Computed values

Crystal & Symmetry & System & Method & Remark & Result \\
\hline
zinc-blende GaAs & F-43m & Nb on Ga's site, net spin 1 μB at charge +1 and 2 μB at charge 0 & DD-r2SCAN & - & transition level ε(0/+1) measured from the VBM 0.25 eV; transition level ε(0/+1) measured down from the CBM 1.10 eV \\
cobalt interstitial in amorphous Zr$_{2}$Al$_{2}$O$_{7}$ & - & cell average, taking the minimum-energy configuration from each cell & DD-PBE0 on r2SCAN geometries & not checked against measurements; a learned potential made the glass & transition level ε(+2/+3) measured from the VBM 1.53 eV; transition level ε(+1/+2) measured from the VBM 3.94 eV \\
B1 lead sulfide & - & $\mathrm{Au_{Pb}}$ & r2SCAN+rVV10 with HSE06 band edges + a hydrogenic model with r2SCAN's band mass & spin-orbit coupling matters here, and is left out; less sure for a partly filled d or f shell; this method missed its lab check & transition level ε(-1/0) measured from the VBM 0.00 eV; transition level ε(-1/0) measured down from the CBM 0.80 eV \\
alpha-Al2O3 & R-3c & interstitial Mo, net spin 1 μB at charge +1 and 0 μB at charge 0 & DD-r2SCAN & - & transition level ε(0/+1) measured from the VBM 7.26 eV; transition level ε(0/+1) measured down from the CBM 2.89 eV \\
ferroelectric lithium niobate & - & $\mathrm{Se_{O}}$ & G0W0 from r2SCAN + r2SCAN relaxation energies & the host's gap is unsure; not converged with the cell's size; not checked against measurements & transition level ε(0/+2) measured from the VBM 3.00 eV \\
HZO (HfZrO$_{4}$) & Cmmm & $\mathrm{W_{Hf}}$ & DD-RSH-CAM & spin-orbit coupling matters here, and is left out; less sure for a partly filled d or f shell; a charge may not be stable; the carriers may be the host's own & transition level ε(-2/-1) measured from the VBM 6.20 eV; transition level ε(-2/-1) measured down from the CBM 0.32 eV; transition level ε(-3/-2) measured from the VBM 6.42 eV; transition level ε(-3/-2) measured down from the CBM 0.10 eV \\
rutile tin dioxide & - & $\mathrm{Al_{Sn}}$-$\mathrm{Zn_{Sn}}$ associate, lowest-energy configuration for each charge state & HSE06 hybrid DFT & the pair may not be bound; not checked against measurements & transition level ε(-3/-2) measured from the VBM 2.15 eV; dε(-2/-3)/dP, referenced to the VBM 7 meV/GPa; pressure derivative of the (-2/-3) level depth below the conduction-band minimum 48 meV/GPa \\
an extra Ag atom in hydrogenated amorphous silicon carbonitride (SiCN:H) with 39% H & - & mean over cells' lowest sites & r2SCAN meta-GGA & not checked against measurements; the glass is a bond-switching model; charge or spin leaves the guest in some cells; inside a band & transition level ε(+1/+2) measured from the VBM -0.49 eV \\
4H-silicon carbide & - & $\mathrm{As_{Si}}$-$\mathrm{Cl_{C}}$ associate, hexagonal-site C plus hexagonal-site Si, spin moment 0 μB at q = 0, 1 μB at q = -1 & DD-r2SCAN & depends on the cell's size & transition level ε(-1/0) measured from the VBM 3.19 eV; transition level ε(-1/0) measured down from the CBM 0.31 eV \\
zircon-type ZrSiO$_{4}$ & - & $\mathrm{Mn_{i}}$ & HSE06 hybrid DFT & a lower state may be missing; less sure for a partly filled d or f shell; the host's gap may be too narrow; this method missed its lab check & transition level ε(+3/+4) measured from the VBM 0.73 eV; transition level ε(+3/+4) measured down from the CBM 5.73 eV; transition level ε(+2/+3) measured from the VBM 1.90 eV; transition level ε(+2/+3) measured down from the CBM 4.56 eV; transition level ε(+1/+2) measured from the VBM 4.18 eV; transition level ε(+1/+2) measured down from the CBM 2.27 eV \\
β-gallium oxide & C2/m & $\mathrm{Ca_{Ga}}$-$\mathrm{V_{O}}$ associate, 4 O around the Ga site (mean 1.84 Å) and 3 Ga around the O site (mean 1.91 Å), M = 2 μ_B for charge +3, 1 μ_B for charge +2 & HISS & this method missed its lab check & transition level ε(+2/+3) measured from the VBM 0.92 eV; transition level ε(+2/+3) measured down from the CBM 4.47 eV \\
zinc-blende SiGe & - & $\mathrm{P_{Si}}$-$\mathrm{V_{Si}}$ associate, atomically ordered alloy, net magnetization 0 μB/cell (q = +1), 1 μB/cell (q = 0) & HSE06 hybrid DFT & the same atoms are lower as another defect; the spin is unsure & transition level ε(0/+1) measured from the VBM 0.16 eV; transition level ε(0/+1) measured down from the CBM 0.93 eV \\
bixbyite indium oxide & - & $\mathrm{Pd_{In}}$, at the In site with 6 O neighbors (average distance 2.18 Å), spin moment 0 μB in the +1 charge state and 1 μB in the 0 charge state & HSE06 hybrid DFT & - & transition level ε(0/+1) measured from the VBM 2.27 eV; transition level ε(0/+1) measured down from the CBM 0.34 eV \\
hafnon (hafnium silicate) & - & $\mathrm{K_{Hf}}$ & r2SCAN with HSE06 band edges + a polaron self-interaction correction & a charge may not be stable; the host's gap may be too narrow; the carriers probably lie mostly on the host's atoms & transition level ε(-2/+1) measured from the VBM 0.67 eV; transition level ε(-2/+1) measured down from the CBM 6.57 eV \\
Al$_{3}$InP$_{4}$ & P-43m & $\mathrm{Au_{Al}}$, alloy with an ordered atomic arrangement & DD-RSH-CAM & spin-orbit coupling matters here, and is left out; less sure for a partly filled d or f shell; a charge may not be stable & transition level ε(+1/+2) measured from the VBM 0.02 eV; transition level ε(+1/+2) measured down from the CBM 2.53 eV \\
an extra Al atom in amorphous GeSe & - & mean over cells' lowest sites & DD-PBE0 on r2SCAN geometries & not checked against measurements; a learned potential made the glass & transition level ε(+1/+3) measured from the VBM 0.25 eV \\